We ran GGA-PBEsol on BeMgCd₂Te₄ (Cm) and found that its hole conductivity effective mass (directional harmonic mean) is 0.255 mₑ, its G_VRH is 16.47 GPa, its VRH-averaged elastic modulus E is 43.80 GPa, its highest zone-center phonon frequency of the computed cell is 435.0 cm⁻¹, its energy relative to the composition-weighted average of BeCd₃Te₄ and BeMg₃Te₄ in their Cm forms is 2.240 meV atom⁻¹ and its Poisson's ratio (Voigt–Reuss–Hill average) is 0.330.
We ran r²SCAN on BaW₂S₆ (C2/m) and found that its hole conductivity effective mass (directional harmonic mean) is 0.659 mₑ.